| formula | system | method | remark | initial-state In 1s binding-energy shift (relative to its element's mean in the defect-free film) [eV] | initial-state In 1s binding-energy shift (relative to the same atom without the defect) [eV] |
|---|---|---|---|---|---|
| amorphous InGaZnO4 of low density (5.24 g/cm³) | In atom (bonded to 4 O and 1 H; to 5 O without the defect; 1.86 Å from the defect) at an O vacancy holding one H (charge +1; as H on metal; the missing O was bonded to 1 In and 2 Zn; nearest metals In at 1.9 Å, Zn at 2.2 Å, Zn at 2.3 Å, Zn at 3.3 Å and In at 4.1 Å) | r²SCAN | not checked against measurements; a learned potential made the glass; includes a lasting rearrangement of the glass; without the cell's charged background, about 0.2 eV higher per unit of positive charge; with the core hole its sign may differ | 0.64 | 0.57 |